Simulation summary

Fe, (0001) surface slab, about 8 Å thick, with Ni for the outermost Fe; LDA+SOC; work function Φ 5.23 eV
Co2AlGe (P4/mmm), neutral Al vacancy, 32-atom cell; HSE06 hybrid DFT; density of electronic states g(E) within roughly 0.4 eV on either side of the Fermi level 0.274 states/eV per atom
La2Ni (C2/m), (110) surface, 3.5 Å film; r2SCAN meta-GGA; work function Φ 2.32 eV
Ba2La4Sb3O2 (I4/mmm); TM; density of electronic states g(E) within roughly 0.4 eV on either side of the Fermi level 0.472 states/eV per atom
Mo2VS3Se3 (Cm, #8), 2D sheet, 2 layers; r²SCAN+D3(BJ); density of electronic states g(E) within roughly 0.2 eV on either side of the Fermi level 0.402 states/eV per atom
Zr3Ta5C8 (Cm), neutral Ta vacancy (site 4 of 5), 48-atom cell, from the pure elements; rMS-RPBEl (remark: doubtful: it includes the strain energy of another functional's geometry); defect formation enthalpy ΔHf 5.75 eV
RhPd5 (Cmmm, #65), (0 1 0) slab, 11.6 Å film; WC; density of electronic states g(E) within roughly 0.2 eV on either side of the Fermi level 2.085 states/eV per atom
Ag3GaAl2 (Pmmn, #59), (0 1 0) slab, 4.4 Å film; DFT-LDA (remark: doubtful: it includes the strain energy of another functional's geometry); surface formation energy 1.27 J m⁻²